O vacancy with 2 La in place of 2 Hf beside it near the interface of amorphous HfO2 on monolayer WS2, 1.1 Å into the amorphous HfO2 from interface 1 by r²SCAN+rVV10 (remark: one site in one model; one charge is only metastable; a nearby site is lower; a lower state of another sort isn't counted; the same calculation in HSE06 missed its lab check) => trap level E_t(+1/0) measured from E_V of the WS2 monolayer -0.72 eV